DFT results

At the rev-vdW-DF2 level, Sn6C5Ge in P3m1 shows a formation enthalpy of 0.76 eV per atom. At the LDA level, HfSSe in P3m1 (50% unlike-species pairs, P3m1 ordering) (remark: doubtful: it includes the strain energy of another functional's geometry) shows a total energy minus that of the P3m1 configuration in which 38% of pairs are unlike of -2.730 meV per atom. At the GGA-PBEsol level, GdBi$_2$O$_4$I in P4/mmm (at 4 gigapascals) shows a volume strain ε$_V$ of -5.223 %. According to GGA-PBEsol, anatase-type SnO2 in I41/amd (remark: without LO-TO splitting) has a highest optical phonon frequency at Γ of 724 cm-1. In the lab, SnO2 (rutile, P42/mnm) shows a highest zone-centre phonon of 782 cm⁻¹ (single crystal, B2g, Raman active). According to GGA-PBE, MnFeAs in P4/nmm has a cell length a of 3.732 Å, a c of 5.842 Å, a volumetric mass density of 7.582 g/cm³ and a mean NN distance of 2.406 Å. Experiment gives it a = 3.735, c = 6.035 Å (Cu2Sb type). According to GGA-PBE, MnCu$_3$ in Cmmm (remark: not the ground state) has an electronic DOS in a window of about ±0.2 eV centered on the Fermi energy of 0.454 states/eV per atom, a mean Fermi speed of 4.526 10⁵ m/s, an electron spin polarization in an energy window around E$_F$ of -35.64 % and a maximum local spin moment of 3.375 μ_B. According to GFN1-xTB (tight binding), 2H-aluminum monophosphide has an elastic stiffness c44 of 30.42 GPa, a Poisson's ratio (Hill) of 0.271, a Vickers hardness H$_V$ from an empirical formula of 5.563 GPa, a longitudinal sound velocity v$_l$ (polycrystalline) of 7.236 km s⁻¹, a speed of sound (shear waves, polycrystal) of 4.058 km s⁻¹ and a θ$_D$^el of 483.5 K. In experiments on AlP (F-43m), the Debye temperature is 687 K (300 K). In experiments on AlP (zincblende, F-43m), the Knoop hardness is 500 kgf/mm². According to rev-vdW-DF2, Ni$_2$SbTe$_2$ in P6$_3$/mmc has an electronic DOS in a window of about ±0.2 eV centered on the Fermi energy of 0.513 states/eV per atom.